First-principles data

r2SCAN+D3(BJ) gives monoclinic USb2O6 (C2/m) (remark: doubtful) a CBM effective mass of 6.99 m0. r2SCAN predicts that a sheet of Mn2SSe2 (two layers, turned 180°, Se over Se) has a magnetic moment per atom of 1.6 μ_B/atom.